Simulation summary

According to r²SCAN, Ga6PAs5 (Cm) has a formation energy of -0.47 eV/atom.

At the r²SCAN level, rhombohedral Ga4Al2PBi5 (R3, no. 146) shows a formation energy of -0.04 eV/atom.

According to BLYP, tetragonal Sc8InS4 (I4/m, no. 87) (remark: doubtful: it includes the strain energy of another functional's geometry) has a formation energy of -1.21 eV/atom.

At the HSE level, tetragonal Mn2CrCGe (I4/mcm, no. 140) (remark: doubtful: it includes the strain energy of another functional's geometry) shows a formation energy of 0.40 eV/atom.

At the r²SCAN level, cubic ordered CrFe2Al0.25Ga0.75 (P-43m, no. 215) shows a formation energy of 0.06 eV/atom.

At the MACE-MPA-0 (machine-learned potential) level, IrN2 (P21/c) (remark: doubtful) shows a formation energy of 0.39 eV/atom.

According to r²SCAN, orthorhombic CdV2O6 (cadmium metavanadate) (Amm2, no. 38) has a formation energy of -2.21 eV/atom.

At the r²SCAN level, brookite titanium dioxide shows a formation energy of -3.33 eV/atom. As measured, TiO2 (Pbca) has a formation enthalpy of -941.8 kJ/mol (brookite, 298 K).